CuO (space group P42/mmc), Cr substituting for Cu, 1 in 16
functional: BLYP
density of states within about 0.4 eV of the Fermi level: 0.570 states/eV per atom
spin polarisation near the Fermi level: 2.87 %
net spin moment of the cell: 2.609 μB
largest spin moment on one atom: 3.116 μB

Heusler MnCo$_{2}$Si (space group Fm-3m, #225), substitutional cadmium impurity at the manganese site, Cd doping level: 25%
functional: PBEsol
density of states within about 0.4 eV of the Fermi level: 0.458 states/eV per atom
spin polarisation near the Fermi level: 48.27 %
net spin moment of the cell: 15 μB
largest spin moment on one atom: 2.775 μB

Ga$_{4}$N$_{2}$AsSb (space group P-4m2, #115), neutral gallium-on-arsenic antisite, cell size N$_{atoms}$ = 32
functional: HSE06
remark: doubtful
density of states within about 0.4 eV of the Fermi level: 0.187 states/eV per atom

Hf$_{3}$Pd$_{5}$ intermetallic (space group P4/mmm, #123), substitutional nickel impurity at the palladium site (site 2 of 3), on 1 of 20 sublattice sites
functional: r2SCAN
density of states within about 0.4 eV of the Fermi level: 0.495 states/eV per atom

Re3MoO12 (space group Pmmm), Nb substituting for Re (site 1 of 2), 1 in 6
functional: PBEsol
density of states within about 0.4 eV of the Fermi level: 0.169 states/eV per atom

tetragonal CeRu2Ge2 (space group I4/mmm), neutral V_Ce, 25 atoms per supercell
functional: r2SCAN
density of states within about 0.4 eV of the Fermi level: 0.937 states/eV per atom
spin polarisation near the Fermi level: 42.75 %
net spin moment of the cell: 3.247 μB
largest spin moment on one atom: 0.778 μB

CoPdNi (space group P3m1), Au substituting for Pd (site 1 of 4), 25% Au
functional: r2SCAN
remark: doubtful
density of states within about 0.4 eV of the Fermi level: 0.988 states/eV per atom
net spin moment of the cell: 11.94 μB

Ta$_{3}$CSe$_{3}$ (space group R-3, #148)
functional: HSE06+D3(BJ)
density of states within about 0.4 eV of the Fermi level: 0.274 states/eV per atom

BaMg6Ag2 (space group P4/mmm), In substituting for Mg (site 2 of 3), 8.33% In
functional: vdW-DF-cx
density of states within about 0.4 eV of the Fermi level: 0.494 states/eV per atom

MgSc$_{2}$Ge$_{2}$ (magnesium scandium germanide) (space group P4/mbm, #127)
functional: r2SCAN
density of states within about 0.4 eV of the Fermi level: 0.324 states/eV per atom

PdCoO$_{2}$ delafossite, substitutional platinum impurity at the palladium site, Pt doping level: 25%
functional: rMGGAC
density of states within about 0.4 eV of the Fermi level: 0.154 states/eV per atom

Co$_{3}$Zn intermetallic (space group P-6m2, #187)
functional: PBEsol+SOC
density of states within about 0.4 eV of the Fermi level: 0.977 states/eV per atom
largest spin moment on one atom: 1.576 μB
largest orbital moment on one atom, in size: 0.079 μB

RuCu$_{4}$Ni$_{4}$ intermetallic (space group I4/mmm, #139)
functional: HSE12s
density of states within about 0.4 eV of the Fermi level: 0.278 states/eV per atom
spin polarisation near the Fermi level: -28.02 %
largest spin moment on one atom: 1.987 μB
energy of mixing from RuNi8 and RuCu8 in the I4/mmm structure: 2.270 meV/atom

Lu$_{2}$PdCu intermetallic (space group Pmc2$_{1}$, #26)
functional: HSE06
density of states within about 0.4 eV of the Fermi level: 0.512 states/eV per atom

Pd$_{3}$In$_{2}$S$_{2}$ (palladium indium sulfide) (space group R-3m, #166)
functional: r2SCAN
density of states within about 0.4 eV of the Fermi level: 0.411 states/eV per atom

BaCaCuBiO5 (space group P4mm), neutral Ca vacancy, 36-atom cell
functional: optB88-vdW
density of states within about 0.4 eV of the Fermi level: 0.241 states/eV per atom

W$_{2}$SnTe$_{2}$S$_{2}$Se$_{2}$ (space group P1, #1)
functional: EV93
density of states within about 0.4 eV of the Fermi level: 0.293 states/eV per atom

Ca$_{2}$Cu$_{4}$Ga$_{3}$Si (calcium copper gallium silicide) (space group P-4m2, #115), substitutional gold impurity at the copper site (site 1 of 3), Au doping level: 25%
functional: WC
remark: doubtful
density of states within about 0.4 eV of the Fermi level: 0.396 states/eV per atom

A15 Nb3Sn (space group Pm-3n), Hf substituting for Nb, 1 in 24
functional: r2SCAN+D3(BJ)-ATM+SOC
density of states within about 0.4 eV of the Fermi level: 1.081 states/eV per atom

Co$_{5}$Ag$_{3}$ intermetallic (space group P3m1, #156)
functional: HSE06
remark: doubtful: the cells may be in different spin or electronic states, so their differences needn't come from the stated change
density of states within about 0.4 eV of the Fermi level: 0.309 states/eV per atom
spin polarisation near the Fermi level: -25.18 %
largest spin moment on one atom: 2.297 μB

In3GaSb4 (space group C2), Te substituting for Sb (site 1 of 2), 1 in 12
functional: r2SCAN
density of states within about 0.4 eV of the Fermi level: 0.391 states/eV per atom

BaHfAs2 (space group P63/mmc), neutral Hf interstitial, 32-atom cell
functional: HSE06
density of states within about 0.4 eV of the Fermi level: 0.235 states/eV per atom

Mg$_{2}$Si (magnesium silicide) (space group P4/nmm, #129), neutral magnesium-on-silicon antisite, cell size N$_{atoms}$ = 24
functional: mBEEF
remark: doubtful
density of states within about 0.4 eV of the Fermi level: 0.284 states/eV per atom

Zr2PdSi2 (space group Immm), neutral Si vacancy, 35-atom cell
functional: HSE06
density of states within about 0.4 eV of the Fermi level: 0.478 states/eV per atom

Ca2RuZn3 (space group R-3m), Sr substituting for Ca, 1 in 8
functional: optB86b-vdW
density of states within about 0.4 eV of the Fermi level: 0.532 states/eV per atom

La$_{2}$Ni$_{3}$RhGe$_{4}$ (lanthanum nickel rhodium germanide) (space group C222, #21), substitutional arsenic impurity at the germanium site (site 1 of 3), on 1 of 12 sublattice sites
functional: PBEsol
density of states within about 0.4 eV of the Fermi level: 0.623 states/eV per atom

Mg2HfPt3 (space group P-3m1)
functional: LDA
density of states within about 0.4 eV of the Fermi level: 0.467 states/eV per atom

Ba2Cd (space group I4/mmm), Sn substituting for Cd, 1 in 9
functional: r2SCAN
density of states within about 0.4 eV of the Fermi level: 0.936 states/eV per atom

Cu$_{4}$GaGe (copper gallium germanide) (space group Imma, #74)
functional: r2SCAN+D3(BJ)
density of states within about 0.4 eV of the Fermi level: 0.215 states/eV per atom

ScZrN$_{2}$ (scandium zirconium nitride) (space group R-3m, #166), substitutional oxygen impurity at the nitrogen site, on 1 of 14 sublattice sites
functional: vdW-DF3-opt1
density of states within about 0.4 eV of the Fermi level: 0.249 states/eV per atom

VPd$_{12}$ intermetallic (space group Im-3, #204), substitutional gold impurity at the palladium site, on 1 of 24 sublattice sites
functional: WC
density of states within about 0.4 eV of the Fermi level: 1.240 states/eV per atom

Y$_{4}$BiAs$_{2}$Se (space group P2/m, #10), substitutional lutetium impurity at the yttrium site (next to 3 As, 2 Bi and 1 Se), on 1 of 16 sublattice sites
functional: r2SCAN+SOC
density of states within about 0.4 eV of the Fermi level: 0.270 states/eV per atom